[PBEsol] Ta3NbN4O4 in C2: bulk modulus B = 210 GPa
[MS-PBEl] K3NaMo2O8 in P-3m1, S substituting for O (3-fold site), 1 in 24: computed largest gap near EF = 3.953 eV, computed ε(lowest unoccupied) − ε(highest occupied) = 3.953 eV
[HSEsol] monoclinic AsGa₄Sb₃ in Cm, No. 8: computed largest gap near EF = 0.776 eV, computed ε(lowest unoccupied) − ε(highest occupied) = 0.776 eV [measured: GaAs0.25Sb0.75 (alloy, F-43m): band gap 0.68 eV (polycrystal, 300 K, optical)]
[HSE06] rhombohedral FePd₃(112̄0) in R3̄m, No. 166, film 5.4 angstroms in thickness: computed electronic band gap = 0.0 eV [measured: bulk FePd3 (Pm-3m): band gap 0 eV (a metal, no gap)]
[B1WC] Fr2ZnSe2 in Ibam: computed largest gap near EF = 2.611 eV, computed ε(lowest unoccupied) − ε(highest occupied) = 2.611 eV
[rev-vdW-DF2] monoclinic BiS₃Sb in C2/m, No. 12, two-dimensional (2D) nanosheet, 1 ML: ionization potential = 6.4 eV
[HSE06] monoclinic AsPSb₂Sc₄ in P2/m, No. 10, Sn dopant on an As site, 1 in every 4 substituted (remark: doubtful: it includes the strain energy of another functional's geometry): substitutional energy = 2.6 eV
[HSE06] Nb4AlB in P4/mcc: near-Fermi-level density of states (DOS, window half-width ≈ 0.4 eV) = 0.441 states/eV per atom